DFT results

compound	symmetry	system	functional	result	observed
Cs4PdBr2	#122	-	r²SCAN+rVV10	E_form -1.14 eV per atom	-
RbFe2F6	#80	-	DFT (r2SCAN)	mass density 3.70 g/cm3; crystal binding energy relative to isolated atoms 4.40 eV per atom; electronic DOS g(E_F) 0.65 per eV per atom	-
Fe4O5	Cmcm	-	DFT (r2SCAN)	computed minimum direct energy gap 0.21 eV	-
Sr2Zn2Sb3As	#107	-	r²SCAN+rVV10	decomposition energy ΔE_d (compound minus competing phases) 26 meV per atom; electronic DOS g(E_F) 0.11 per eV per atom	-
LiN3	#166	-	DFT (r2SCAN)	mass density 1.86 g/cm3; decomposition energy ΔE_d (compound minus competing phases) 56 meV per atom; crystal binding energy relative to isolated atoms 4.14 eV per atom	LiN3 (C2/m): density = 1.83 g/cm³ (298 K)
LiSCN	Pnma	-	DFT (PBE)	atomic volume 16.5 A^3/atom	-
LT-LiCoO2	-	-	r²SCAN+U	net magnetization 0.00 μ_B/atom	-
Li4Mo5F19	#15	-	r²SCAN+U	maximum local magnetic moment 1.71 μB; μ_0M 0.00 T; E(lowest non-FM order) − E(FM) -2 meV per magnetic atom	-
TiFe5Si2	#123	-	DFT (r2SCAN)	mass density 7.28 g/cm3; crystal binding energy relative to isolated atoms 4.97 eV per atom; electronic DOS g(E_F) 0.444 per eV per atom	-
spinel CdSc2S4	-	temperature: 300, carriers: electrons, doping: 19	AMSET in r²SCAN	μ_e (AMSET, 300 K) 114 cm² V⁻¹ s⁻¹; n-type Seebeck coefficient S (10¹⁹ cm⁻³, 300 K, AMSET) -148 μV/K; maximum n-type power factor at 300 K (AMSET) 5.3 μW/(cm K²)	CdSc2S4 (spinel, Fd-3m): electron mobility = 41 cm²/(V s) (1.4e+14 carriers per cm³, n-type, Li-doped)
CaNi(SeO3)2	#15	transition: Néel	r²SCAN+U fit to orders	Curie-Weiss temperature from energy mapping 0.0 K	-
RbSiON	#45	-	DFT (r2SCAN)	computed energy gap 4.19 eV	-
RhMoF6	Fm-3m	-	DFT (r2SCAN)	net magnetization 0.12 μ_B/atom	-
Ti2Co	#140	nonmagnetic calculation	DFT (PBE)	mass density 5.73 g/cm3; crystal binding energy relative to isolated atoms 5.46 eV per atom; electronic DOS g(E_F) 1.37 per eV per atom	-
Ba2MgPuO6	#225	-	DFT (r2SCAN)	mass density 7.31 g/cm3; decomposition energy ΔE_d (compound minus competing phases) -13 meV per atom; crystal binding energy relative to isolated atoms 5.65 eV per atom	-
Be4AlPS4	#4	-	DFT (PBE)	net magnetization 0.00 μ_B/atom	-